CaSnF4 (P4/mmm, No. 123), (001) slab
functional: DFT (r2SCAN)
remark: may be polar
surface energy: 2.36 J/m2

rhombohedral GeSb2Te4(0001) on t-HfO2(100), coincidence cell 3
functional: r²SCAN+rVV10 with HSE06 band edges
valence offset (film less substrate): 2.30 eV
conduction offset (film less substrate): -3.78 eV

monoclinic Ag2SiS3(001)/cubic BP(110), coincidence cell 2
functional: r²SCAN+rVV10
work of separation: 0.842 J/m²
shortest distance across: 2.02 Å
interface dipole: -0.669 eV

Pmc21 AlGaN2(100) [wurtzite (11-20)] on I4/mmm KAgO(101)
functional: r²SCAN+rVV10
work of separation: 0.998 J/m²
shortest distance across: 1.79 Å
interface dipole: 2.11 eV

Tc3Zr on amorphous ZrO2
functional: r²SCAN with HSE06 band edges
remark: a learned potential made the glass; doubtful
hole barrier: 3.86 eV

ZrS2/W0.75Mo0.25Te2 van der Waals heterostructure
functional: r²SCAN+rVV10 with HSE06 band edges
remark: unreliable, as it has next to no gap; this method failed a lab check: barrier for holes
hole barrier from the lower sheet into the upper: 1.93 eV

Fm-3m AgBr(110) on Im-3 IrP3(110), fit 2
functional: r²SCAN+rVV10 with HSE06 band edges
valence offset (film less substrate): -1.87 eV
conduction offset (film less substrate): -0.618 eV

In0.5625Al0.4375As0.5P0.5/In0.5Ga0.5As0.8125P0.1875 heterostructure, strained to InP (001)
functional: HSE06+SOC
electron barrier from the first layer into the second: -0.541 eV
hole barrier from the first layer into the second: -0.346 eV
theoretical first layer's gap: 1.67 eV
theoretical second layer's gap: 0.789 eV

orthorhombic YGe3(001)/InSe(0001) [P63/mmc]
functional: r²SCAN+rVV10
shortest distance across: 3.01 Å
interface dipole: -0.235 eV

orthorhombic Au2O3(010) on orthorhombic OsAs2(010)
functional: r²SCAN+rVV10 with HSE06 band edges
valence offset (film less substrate): -0.736 eV
conduction offset (film less substrate): 0.511 eV

SnO on BiOI
functional: r²SCAN+rVV10
binding energy: 10.0 meV/Å²
spacing: 3.98 Å
interface dipole: 0.0319 eV

orthorhombic Y3TaO7(110)/t-ZrO2(101)
functional: r²SCAN+rVV10
work of separation: 2.96 J/m²
shortest distance across: 2.03 Å
interface dipole: -0.336 eV